DFT results

With OFR2, we obtain for a Nb_Au center in beta-AuTi₃ (Pm-3n) (1 out of 8) a D(E) averaged from about 0.4 eV below to about 0.4 eV above EF of 1.230 states/eV per atom.
Calculations on an Al_Ir center in IrCr₃ (Pm-3n) (1 out of 8) with optPBE-vdW yield a D(E) averaged from about 0.4 eV below to about 0.4 eV above EF of 1.330 states/eV per atom.
With r2SCAN+SOC, we obtain for a neutral Al_Rh center (site 3 of 5) in AlCuRh₁₄ (P4/mmm) (32 atoms/cell) a D(E) averaged from about 0.4 eV below to about 0.4 eV above EF of 1.178 states/eV per atom.
With r2SCAN+SOC, we obtain for a neutral V_Ta center in MoTaC₂ (P-3m1) (36 atoms/cell) a D(E) averaged from about 0.4 eV below to about 0.4 eV above EF of 0.495 states/eV per atom.
With r²SCAN, we obtain for Nb5AsTe2 (Cm) (close pair) a D(E) averaged from about 0.4 eV below to about 0.4 eV above EF of 0.690 states/eV per atom and a pair interaction energy E_int (negative values indicate attraction) of -0.147 eV.
With PBEsol, we obtain for a neutral Inᵢ center in In₄Au₃La (P4/mmm) (32 atoms/cell) a D(E) averaged from about 0.4 eV below to about 0.4 eV above EF of 0.359 states/eV per atom.
Calculations on a Ga_Zn center (4-fold site) in InZn₃La (C2/m) (1 out of 18) with r²SCAN yield a D(E) averaged from about 0.4 eV below to about 0.4 eV above EF of 0.404 states/eV per atom.
With r2SCAN+SOC, we obtain for an Au_Pt center in Cu₃Pt (Pm-3m) (1 out of 8) a D(E) averaged from about 0.4 eV below to about 0.4 eV above EF of 0.387 states/eV per atom.
Calculations on a neutral I_Br center (5-fold site) in MoRb₂Br₅I (I4mm) (36 atoms/cell) with HSE06 yield a D(E) averaged from about 0.4 eV below to about 0.4 eV above EF of 0.018 states/eV per atom, a net spin magnetisation per cell of 8 Bohr magnetons and a highest spin moment of any atom of 1.647 Bohr magnetons.
With rev-vdW-DF2, we obtain for Pt₂Se₃Te (P2/m) a D(E) averaged from about 0.4 eV below to about 0.4 eV above EF of 0.297 states/eV per atom.
With r²SCAN, we obtain for a W_Ti center in Al₂Ti (I4₁/amd) (1 out of 8) a D(E) averaged from about 0.4 eV below to about 0.4 eV above EF of 0.459 states/eV per atom.
Calculations on a neutral V_Pt center (5-fold site) in Al₄AuPt₃La₂ (P-4m2) (40 atoms/cell) with HSE06 yield a D(E) averaged from about 0.4 eV below to about 0.4 eV above EF of 0.534 states/eV per atom.
With optPBE-vdW, we obtain for Ti5P3 (P63/mcm) a D(E) averaged from about 0.4 eV below to about 0.4 eV above EF of 0.871 states/eV per atom.
Calculations on a neutral V_Ru center (next to 9 Al, 4 Ni and 1 Ru) in Al₆NiRu₃ (Amm2) (30 atoms/cell) with HSE06 yield a D(E) averaged from about 0.4 eV below to about 0.4 eV above EF of 0.206 states/eV per atom.
With LDA, we obtain for Rh₁₁PtCr₄ (I4/mmm) a D(E) averaged from about 0.4 eV below to about 0.4 eV above EF of 1.056 states/eV per atom, a spin polarization P close to the Fermi level of 36.41 % and a highest spin moment of any atom of 1.602 Bohr magnetons.
Calculations on the (10-10) surface of AuPt (P6₃/mmc) (9.7 Å slab) with MVS (remark: doubtful) yield a D(E) averaged from about 0.4 eV below to about 0.4 eV above EF of 0.593 states/eV per atom.